First-principles data

At the GW (G0W0 from PBE) level, monoclinic InGaAl2Se2S4 (space group Pm, No. 6) shows a calculated E_gap of 1.98 eV.

At the DFT-PBE level, trigonal Nb3Mn8Al (space group P3m1, No. 156) shows a calculated E_gap of 0.00 eV.